1. Mo2TiSi3 (No. 38), uniaxial strain ∥ [010]: +1.5%, transverse dimensions constant: r2SCAN mean nearest-neighbour distance 2.626 Å, smallest first-neighbour distance of molybdenum 2.605 Å, longest Mo bond length in the first coordination shell 3.250 Å
2. LuWO4 (P2/c), +2.4% biaxial strain in the (010) plane, other dimensions held: r2SCAN mean nearest-neighbour distance 1.975 Å, smallest first-neighbour distance of lutetium 2.248 Å, longest Lu bond length in the first coordination shell 2.314 Å